DFT results

| Compound | System | Functional | Remark | log10(reaction probability per collision from the gas) at 300 °C, site blocking by the layer ignored |
|---|---|---|---|---|
| bond-breaking step CH3CH(CH3)OH* → CH3CH(CH2)OH* + H* on bromine-precovered molybdenum (110), 5.3 Br nm⁻² | in-plane cell area 1.12 nm² | harmonic transition-state theory on r2SCAN+rVV10//rev-vdW-DF2 | the same calculation in rev-vdW-DF2 missed its lab check on clean surfaces' barriers; any barrier to entering the layer is left out; may be too fast, as any rise to the separated fragments isn't counted | -4.2 |